Calculated properties

Formula, Space group, Case, Method, Result, experimental value
GaAs, #205, on the lattice of InAs, GFN1-xTB (tight binding), VRH shear modulus G 22.22 GPa; aggregate Young's modulus Y (VRH) 55.45 GPa; stiffness matrix element C11 68.61 GPa; stiffness matrix element C12 20.62 GPa; stiffness matrix element C44 21.11 GPa; Poisson's ratio (Hill) 0.248, "unstrained GaAs (F-43m): shear modulus 47 GPa (polycrystal, 298 K), Young's modulus 117 GPa; unstrained GaAs (sphalerite, F-43m): Poisson's ratio 0.29"
inverse spinel Cd2SnO4, #74, -, PBE, VRH shear modulus G 38.73 GPa; aggregate Young's modulus Y (VRH) 104.5 GPa; total energy with respect to the Pbam structure -0.310 meV/atom; Poisson's ratio (Hill) 0.349; longitudinal sound velocity vl (polycrystalline) 5.040 km/s, -